{"formula": "ZnO(10-10) (wurtzite, clean surface)", "case": "surface Zn atom (bonded to 3 O, and to C of the adsorbate; 0.3 Å above the adsorbate-free surface's top heavy atom) beside the adsorbed product of the step InMe3 → InMe2* + Me*, coverage = 0.75/nm2", "xc": "r2SCAN+rVV10", "remark": "the product may have lower forms", "smallest bonded Zn–O distance [Å]": 2.04, "maximum Zn–O bond length [Å]": 2.06, "Zn(surface)-C(adsorbate) bond distance [Å]": 1.97}
{"formula": "amorphous InGaZnO4 with 6.9 OH per nm²", "case": "surface Zn atom (bonded to 4 O; 2.5 Å below the adsorbate-free surface's top heavy atom; one of 2 alike) beside the adsorbed product of the step O-InCl2* + H2O → O-InCl(OH)* + HCl (earlier: InCl3 monomer binds at O-H and loses Cl as HCl), coverage 0.86 per nm²", "xc": "r2SCAN+rVV10", "remark": "one small patch, and a learned potential made the glass; the surface is metastable, as it has a lower form; the product may have lower forms", "smallest bonded Zn–O distance [Å]": 1.90, "maximum Zn–O bond length [Å]": 2.00}